DFT results

2H-aluminum nitride, B incorporated on the Al sublattice paired with Ga incorporated on the Al sublattice, charge +1, spin 1/2, about C1 symmetry, nucleus: N with 4 Al at 1.87 to 1.90 Å, 2.9 Å from the atom with the most spin, the higher in isotropic coupling's size of 2 such by PBEsol on HSE06 geometries => isotropic part of the nitrogen-14 hyperfine tensor 2.55 MHz, ¹⁴N anisotropic hyperfine constant b (A∥ = a + 2b) 2.91 MHz, ¹⁴N quadrupole coupling constant e²qQ/h 0.22 MHz, site spin magnetisation (Voronoi-cell integration) 0.054 electrons
wurtzite GaN (P63mc), Cd on Ga's site next to S on N's site, charge +1, spin 1/2, about C1 symmetry, nucleus: N with 3 Ga at 1.94 to 1.95 Å and 1 Cd at 2.21 Å, with the most spin by r2SCAN on HSE06 geometries (remark: in a test radical the isotropic part was over 25% off the all-electron value) => isotropic part of the nitrogen-14 hyperfine tensor 17.9 MHz, ¹⁴N anisotropic hyperfine constant b (A∥ = a + 2b) 13.7 MHz
BN (F-43m), Mg on B's site next to Si on B's site, charge +1, spin 1/2, about Cs symmetry, nucleus: N with 4 B at 1.56 to 1.57 Å, 2.31 Å from the atom with the most spin, mean of 2 alike by HSE => isotropic part of the nitrogen-14 hyperfine tensor 5.85 MHz, ¹⁴N anisotropic hyperfine constant b (A∥ = a + 2b) 4.95 MHz, ¹⁴N quadrupole coupling constant e²qQ/h 0.62 MHz, nuclear quadrupole coupling asymmetry η 0.05, site spin magnetisation (Voronoi-cell integration) 0.076 electrons, s contribution to the site's PAW-sphere spin magnetisation 0.003 electrons